amorphous InGaZnO4 of low density (4.75 g/cm³), In atom (neighbours O at 2.04, 2.06, 2.13, 2.21 and 2.23 Å; nearest metal Ga at 3.13 Å), defect-free, quenched sample 6; DFT (r2SCAN) (remark: not checked against measurements; a learned potential made the glass); initial-state ΔBE(In 1s) vs. the In mean in the defect-free film: -0.44 eV